Simulation summary

formula & space group & method & unscreened Drude plasma energy [eV] & lowest principal unscreened plasma frequency [eV] & ħω of the lowest plasmon [eV] & −Re(ε)/Im(ε) at a wavelength of 633 nm & solar absorptance of an opaque sample [%] & visible transmittance T_vis at a film thickness of 10 nm [%] \\
\hline
SrAg10Ga2 & Fmmm & r2SCAN & 5.46 & 4.84 & 7.30 & 1.8 & 21 & 35 \\